DFT results

Crystal; Symmetry; Method; Result
Ti-Nb-V compound TiNbV; P4/nmm, No. 129; r2SCAN meta-GGA; "Ti 3d electron count per atom (filled states) 2.8; Ti 3d-band center vs. EF (occupied states) -1.38 eV; Nb 4d electron count per atom (filled states) 4.4; Nb 4d-band center vs. EF (occupied states) -1.66 eV; V 3d electron count per atom (filled states) 3.9; V 3d-band center vs. EF (occupied states) -1.40 eV"
LaNb2Al4; I4/mmm; r2SCAN meta-GGA; "plasma energy ħω_p 3.69 eV; Fermi-surface rms average of vF 3.21 ×10⁵ m/s; product of electrical resistivity ρ and carrier mean free path λ 13.5 ×10⁻¹⁶ Ω m²; minimum plasma energy ħω_p 3.25 eV; ωp,max 4.43 eV; resistivity–mean free path product along the best axis 10.1 ×10⁻¹⁶ Ω m²"
BiBrCl2; Cm, No. 8; HSE06 hybrid DFT; "calculated minimum direct energy gap 3.89 eV; calculated electronic band gap Eg with SOC included 2.86 eV; calculated lowest direct bandgap including spin-orbit interaction 2.96 eV"
cesium dysprosium sulfide CsDyS2; P6_3/mmc, No. 194; r2SCAN+rVV10; "G 28.8 GPa; Young's modulus E 72.0 GPa; ν 0.25; density ρ 5.25 g/cm3; B 48.2 GPa; Ranganathan–Ostoja-Starzewski anisotropy index 0.03"